{"formula": "interstitial O₂ molecule in 1:1:2 amorphous In-Ga-Zn oxide (ratio In:Ga:Zn)", "case": "mean over sites beside voids", "xc": "HISS", "remark": "a learned potential made the glass; not checked against measurements; it may sooner change its charge at most sites; a lower hop is often missed; one hop doesn't show how mobile it is; the sites that gave a value needn't be typical", "lowest E_m (single O₂ hop, q = 0) [eV]": 1.88}
{"formula": "otherwise H-covered GaN(0001)", "case": "reaction H2O(g) + CH3* → OH* + CH4(g) (exchange with a surface group; the molecule's H atom bonds to the surface group's C atom, and the rest of the molecule stays on the surface) at a surface Ga atom, H on three top atoms in four, a neighbouring Ga bears H, 1.05 nm² cell", "xc": "transition-state theory on r2SCAN+rVV10", "remark": "not checked against measurements", "log10(rate/s⁻¹) per free site from the gas at 1 Torr, 900 °C": 4.7, "log10(rate/s⁻¹) per free site from the gas at 1 Torr, 1100 °C": 4.4, "log10(k/s⁻¹) from the adsorbed state at 700 °C": 9.1, "log10(k/s⁻¹) from the adsorbed state at 900 °C": 9.7, "log10(k/s⁻¹) from the adsorbed state at 1100 °C": 10.2}
{"formula": "surface-hydroxylated m-HfO₂(1̄11) (2.3 OH_t and 2.3 OH_br per nm²)", "case": "C atom (in C6H18N3Sn; bonded to 3 H and N; one of 6 alike) of the adsorbed product of the step O-H* + Sn(NMe2)4 → O-Sn(NMe2)3* + HNMe2, coverage 0.76 per nm²", "xc": "HSE06 ΔSCF on r2SCAN+rVV10 geometries", "remark": "not checked against measurements; the product may have lower forms", "shift in C 1s binding energy from that of C bonded to 3 H and N in tetrakis(dimethylamido)tin(IV) vapour [eV]": -0.55}
{"formula": "polar orthorhombic (Pca21) ZrO2 with uncompensated vacancies on 3.12% of the O sites", "case": "(111) film at +2% biaxial strain, Zr32O62 cell, uniform polarization reversal with the polar and spacer layers swapping roles", "xc": "r2SCAN+rVV10", "V/N_cation at the transition state [Å³]": 34.39, "computed bandgap (at the transition state) [eV]": 1.33}
{"formula": "hydroxylated ZnO(0001) (wurtzite) with 5.6 μ-OH per nm²", "case": "reaction O-H* + SiCl4 → O-SiCl3* + HCl (first ligand exchange), 1.08 nm² cell", "xc": "RPBE//r2SCAN+rVV10", "remark": "not checked against measurements; other bonds change too; the polar slab has an unscreened field", "energy of the separated products relative to the separated reactants [eV]": -0.26}
{"formula": "aqueous reaction of water with the Ga₂O₃ model cluster GaCl₂(H₂O)-OGa(OH)₂(H₂O) that breaks the Ga–O bond", "case": "3 further explicit waters, in pure water, hydrolysis", "xc": "LC-ωPBE-D3(BJ)/SMD//B3LYP-D4", "remark": "this method missed its lab check; the metal has fewer neighbors than in many solids, so may react far more easily than its film; the metal may hold too few waters; ωB97M-V's barriers on metals are below measured ones; forms with a further bridge, which can be much lower, were left out", "Gibbs free energy barrier at 25 °C (largest rise from the reactants or any preceding minimum) [kJ/mol]": 36.2, "log10 of the pseudo-first-order Eyring rate constant per bond in s⁻¹ at 25 °C in pure water": 6.5}
{"formula": "*CH₃CH₂OH → *CH₂CH₂OH + *H on CH₂CHCHCH₂*-precovered Ru(0001), 2.0 CH₂CHCHCH₂* nm⁻²", "case": "1.02 nm² cell", "xc": "harmonic transition-state theory on rev-vdW-DF2", "remark": "this method missed its lab check on clean surfaces' barriers; any barrier to entering the layer is left out", "log10 of the reactive sticking probability at 300 °C, assuming no blocking by the layer": -5.0}
{"formula": "Sc(cyclo[C(CH2)CHCHCHCH])(MeCp)2 adsorbed on Sc/Si-terminated ScSi(010) (axes c < a < b)", "xc": "RPBE//rev-vdW-DF2", "remark": "the same calculation in rev-vdW-DF2 missed its lab check; an adsorbate's ring lies on the surface, and has nearly left its metal", "formation energy referenced to solid Sc and gas-phase CH₄ and H₂ [eV]": 18.94}
{"formula": "zinc-blende GaAs", "sg": "F-43m", "case": "Be on Ga's site next to a vacancy of As, charge 0, Cs symmetry, local vibrational mode: the highest of 3", "xc": "PBEsol at r2SCAN's lattice", "harmonic vibrational frequency (64-site supercell, single k-point) [cm⁻¹]": 563}
{"formula": "Cu hopping along the coincidence-site interface of Rh(111) with Si-terminated cubic 3C-SiC(111)", "case": "matched at 4:3 surface cells, rotated by 30°, SiC strained by 0.7% and 0.7%", "xc": "PBEsol", "remark": "the same calculation in r2SCAN missed its lab check; an idealized interface", "activation energy for diffusion along [1̄01] (including any defect formation energy) [eV]": 3.27, "activation energy for diffusion along [12̄1] (including any defect formation energy) [eV]": 3.27}
{"formula": "reaction Ni(EtCp)2* + H* → Ni(EtCp)* + EtCpH* on Ni/Si-terminated NiSi(010) (axes b < a < c)", "case": "EtCpH: 1-ethylcyclopentadiene", "xc": "RPBE//rev-vdW-DF2", "remark": "this method puts whole depositions too far uphill; may include a sideways shift of the top layer, which this method favours", "ΔE_r (each adsorbed species calculated separately) [eV]": -1.69}
{"formula": "β-Si₃N₄(0001) with 6.0 NH₂/nm² and 6.0 NH/nm²", "case": "band of the free N-H stretch of hydrogen-bonded NH2 bonded to Hf and Si (one mode per cell) at the reacting site before the step N-HfCl2(NH2)* + NH3 → N-HfCl(NH2)2* + HCl (earlier: HfCl4 binds at N-H and loses Cl as HCl, then NH3 replaces the grafted group's Cl with NH2, releasing HCl), 1.5 nm² cell", "xc": "r2SCAN+rVV10", "bond length averaged over the stretching bonds [Å]": 1.020, "Cartesian interatomic force constant along the bond [eV/Å²]": 39.0}
{"formula": "MoCl5 adsorbed on amorphous Al2O3 with 7.2 F per nm²", "case": "coverage 0.90 per nm², reacted: split into MoCl4 (on Al and O) and Cl (on Al), 1 Mo-Cl bond opened", "xc": "HSE06-D3//r2SCAN+rVV10", "remark": "not checked against measurements; one small patch, and a learned potential made the glass; the surface is metastable, as it has a lower form; other products may be lower", "E_ads for reactive adsorption from the gas phase (negative if exothermic) [eV]": -1.92}
{"formula": "hexagonal Ti₅Si₃", "sg": "P6₃/mcm", "case": "iron on the titanium site, the lowest of the inequivalent sites", "xc": "optB86b-vdW on r2SCAN geometries", "remark": "not checked against measurements", "heat of solution of iron (references: bulk Fe and bulk Ti) [eV]": 0.69}
{"formula": "Ta2AlC", "sg": "P63/mmc", "case": "Re on Ta's site", "xc": "optB86b-vdW on r2SCAN geometries", "remark": "not checked against measurements", "heat of solution of rhenium (references: bulk Re and bulk Ta) [eV]": 1.49}
{"formula": "SiO₂(101) (α-cristobalite, 4.9 single silanols/nm²)", "case": "band of the Hf-O stretch of OH bonded to Hf (one mode per cell) at the reacting site before the step Hf-O-H* + Ti(OMe)4 → Hf-O-Ti(OMe)3* + MeOH (earlier: HfCl4 binds at O-H and loses Cl as HCl, then H2O replaces the grafted group's Cl with OH, releasing HCl (three times)), 1.6 nm² cell", "xc": "r2SCAN+rVV10", "bond length averaged over the stretching bonds [Å]": 1.917, "Cartesian interatomic force constant along the bond [eV/Å²]": 25.1}
{"formula": "splitting of N₂H₄* into 2 NH₂* on the molybdenum (321) facet bearing an acetylacetonate (acac) adlayer of 1.8 ligands per nm²", "case": "1.67 nm² cell, acac: acetylacetonate", "xc": "optB88-vdW//rev-vdW-DF2", "remark": "the same calculation in rev-vdW-DF2 missed its lab check on clean surfaces' barriers; the layer has a lower arrangement that the search missed; any barrier to entering the layer is left out", "transition-state energy relative to the gas-phase reactant [eV]": -1.65}
{"formula": "third intermediate in the aqueous cleavage of the Si-Si bond of Si(OH)3-SiF3 (a cluster model of silicon) by OH⁻", "case": "3 further explicit waters, etchant at 1 mol/L, associative path; at this point: with the bond broken and a new group on the center", "xc": "B3LYP-D4/C-PCM", "Si–Si distance to the leaving group [Å]": 4.377}
{"formula": "six-coordinated surface site of ScF₃(100)", "case": "reaction Sc(Me2amd)3* → Sc vacancy + Sc(Me2amd)3(g) (Me2amd = N,N'-dimethylacetamidinate) at a top Sc atom (originally bonded to 6 F), 1.62 nm² cell", "xc": "rev-vdW-DF2//r2SCAN+rVV10", "remark": "not checked against measurements; a state may be metastable; includes a rearrangement of the surface; the vacancy's form may be peculiar to r2SCAN+rVV10", "energy change on desorption of the etch product [eV]": 3.23}
{"formula": "β-Ga₂O₃", "case": "fluorine–beryllium complex (F(O)–Be(Ga)), charge 0, at a 4-fold site of Ga and a 3-fold site of O, Cs symmetry, local vibrational mode: the highest of 2", "xc": "HSE06 at r2SCAN's lattice", "remark": "its lab check passed, but had no case like this", "ω_harm [cm⁻¹]": 917}
{"formula": "4H-SiC(000-1), with one H on each top C atom, after replacing 3.1 H per nm² by I", "case": "0.98 nm² cell", "xc": "HSE06//r2SCAN+rVV10", "remark": "on the hexagonally stacked one of this polytype's two terraces; r2SCAN+rVV10 missed its lab check on level shifts", "vacuum level offset between the modified and unmodified surfaces (modified minus unmodified), referenced to the bulk-like region of the slab [eV]": 1.06}
{"formula": "clean (110)-oriented InP surface", "case": "O atom (in H2O; bonded to 2 H, and to In of the surface; donating an H bond to O) of reacted H2O2 (split into O (on P) and H2O (on In)), coverage 0.68 per nm²", "xc": "r2SCAN on r2SCAN+rVV10 geometries", "remark": "other products may be lower", "O Bader charge (ground state) [e]": -1.28, "QTAIM charge of O in the presence of the core hole, including the hole's charge [e]": -0.84, "adsorbate Bader electron gain in the core-hole state (overstates charge transfer)": 0.31}
{"formula": "cubic C", "sg": "Fd3̄m", "case": "substitutional nitrogen impurity, net spin 1 μB at charge 0 and 0 μB at charge -1", "xc": "r2SCAN", "total mass-weighted distortion ΔQ (0/-1) [amu^½ Å]": 0.53, "largest shift in atomic position between the relaxed 0 and -1 charge states [Å]": 0.12}
{"formula": "reaction CoO(EtCp)* → CoO* + (EtCp)* on Co(0001)", "xc": "harmonic transition-state theory on optB88-vdW//rev-vdW-DF2", "remark": "the same calculation in rev-vdW-DF2 missed its lab check on barriers; the saddle has no imaginary mode on a rigid slab; the barrier may be far too high, as the path may not begin at the reactant's lowest pose", "log10 of the forward rate constant in s⁻¹ at 200 °C": 2.5, "log10 of the forward rate constant in s⁻¹ at 300 °C": 4.2, "log10 of the forward rate constant in s⁻¹ at 400 °C": 5.5, "log10 of the reverse rate coefficient in s⁻¹ per surface site at 300 °C, for unit coverages of the reacting species": 8.9}